DFT results

1T-CrTe2 (P-3m1), isolated sheet, 4L
functional: rev-vdW-DF2
calculated E_gap: 0.00 eV

ordered In0.5Al0.5N (I-42d)
functional: r2SCAN meta-GGA
calculated E_gap: 1.99 eV
experimental value: In0.5Al0.5N (alloy, wurtzite, P63mc): optical gap 2.56 eV (film, sputtered on sapphire, degenerate n-type 10^20-10^21 cm-3, Burstein-Moss shifted)

PbBr2, isolated sheet
functional: DFT (PBE)
calculated E_gap: 2.72 eV

SnPb3SeS3 (Pm-3m)
functional: HSE06 hybrid DFT
calculated E_gap: 0.28 eV

In6As3SbP2 (P31m)
functional: DFT (PBE)
remark: doubtful: so small a gap may close between the k-points
calculated E_gap: 0.03 eV

(11-20)-oriented 2H-InCuO2 surface (P6_3/mmc), slab thickness = 8.4 Å
functional: HSEsol
calculated E_gap: 1.43 eV

cotunnite-type CaH2 (Pnma)
functional: HSE06@PBE
calculated E_gap: 4.18 eV

Sr2PdO3 (Immm), (001) surface, 19.1 Å film
functional: r2SCAN meta-GGA
calculated E_gap: 0.55 eV

CaBi2 (Cmcm), (001) surface, 11.3 Å film
functional: revPBE+D3(BJ)
calculated E_gap: 0.00 eV
experimental value: bulk CaBi2 (Cmcm): band gap 0 eV (a metal, no gap)

ScSnSbS4 (F222)
functional: HSEsol
calculated E_gap: 0.35 eV

(11-20)-oriented ZrSiC2 surface (R3m), slab thickness = 9.9 Å
functional: HSE06@PBE
calculated E_gap: 1.50 eV

(010)-oriented ZnMg2O3 surface (Immm), slab thickness = 8.6 Å
functional: DFT (PBE)
calculated E_gap: 2.40 eV